DFT results

r2SCAN run on HoAlO3 in Pnma, at 600 K finished: median mean free path of heat-carrying phonons = 31 nm, median group velocity of heat-carrying phonons = 3.2 km/s, median phonon scattering time for heat-carrying modes = 8.8 ps
r2SCAN+U run on CrSb3(PO4)6 in R3, at 300 K finished: median mean free path of heat-carrying phonons = 14 nm, median group velocity of heat-carrying phonons = 3.0 km/s, median phonon scattering time for heat-carrying modes = 3.6 ps
r2SCAN run on MnP-type ZrTe in Pnma, at 300 K finished: median mean free path of heat-carrying phonons = 29 nm, median group velocity of heat-carrying phonons = 2.3 km/s, median phonon scattering time for heat-carrying modes = 11 ps
r2SCAN run on FeRuP₄ in P2/m, at 600 K finished: median mean free path of heat-carrying phonons = 25 nm, median group velocity of heat-carrying phonons = 4.1 km/s, median phonon scattering time for heat-carrying modes = 6.5 ps
r2SCAN run on monoclinic KYW₂O₈, at 600 K finished: median mean free path of heat-carrying phonons = 4.8 nm, median group velocity of heat-carrying phonons = 2.4 km/s, median phonon scattering time for heat-carrying modes = 2.3 ps
r2SCAN run on ThTa₂O₇ in C2/m, at 300 K finished: median mean free path of heat-carrying phonons = 6.5 nm, median group velocity of heat-carrying phonons = 2.8 km/s, median phonon scattering time for heat-carrying modes = 2.3 ps
r2SCAN+U run on spinel MgFe₂O₄, at 300 K finished: median mean free path of heat-carrying phonons = 150 nm, median group velocity of heat-carrying phonons = 4.3 km/s, median phonon scattering time for heat-carrying modes = 35 ps
r2SCAN run on CsSi(P2O7)F in P21, at 300 K finished: median mean free path of heat-carrying phonons = 4.2 nm, median group velocity of heat-carrying phonons = 2.2 km/s, median phonon scattering time for heat-carrying modes = 1.8 ps
r2SCAN+U run on MnGaIrO₆ in C2/c, at 300 K finished: median mean free path of heat-carrying phonons = 62 nm, median group velocity of heat-carrying phonons = 3.1 km/s, median phonon scattering time for heat-carrying modes = 17 ps
r2SCAN run on α-Sn, at 600 K finished: median mean free path of heat-carrying phonons = 210 nm, median group velocity of heat-carrying phonons = 1.9 km/s, median phonon scattering time for heat-carrying modes = 110 ps
r2SCAN run on MgV₂O₆ in C2/c, at 600 K finished: median mean free path of heat-carrying phonons = 1.8 nm, median group velocity of heat-carrying phonons = 2.9 km/s, median phonon scattering time for heat-carrying modes = 0.68 ps
r2SCAN run on BaTa₂O₆ in C2/m, at 600 K finished: median mean free path of heat-carrying phonons = 7.2 nm, median group velocity of heat-carrying phonons = 2.4 km/s, median phonon scattering time for heat-carrying modes = 3.7 ps
r2SCAN+rVV10 run on AgIn₅S₈ in P4̄2m, at 600 K finished: median mean free path of heat-carrying phonons = 8.8 nm, median group velocity of heat-carrying phonons = 1.6 km/s, median phonon scattering time for heat-carrying modes = 4.9 ps
r2SCAN run on InTaO4 in Pnc2, at 300 K finished: median mean free path of heat-carrying phonons = 57 nm, median group velocity of heat-carrying phonons = 2.7 km/s, median phonon scattering time for heat-carrying modes = 17 ps
r2SCAN run on CuZn(SO4)2 in P21/c, at 600 K finished: median mean free path of heat-carrying phonons = 5.2 nm, median group velocity of heat-carrying phonons = 2.7 km/s, median phonon scattering time for heat-carrying modes = 1.9 ps
r2SCAN+U+rVV10 run on CoMn₅O₁₂ in C2/m, at 300 K finished: median mean free path of heat-carrying phonons = 86 nm, median group velocity of heat-carrying phonons = 5.2 km/s, median phonon scattering time for heat-carrying modes = 16 ps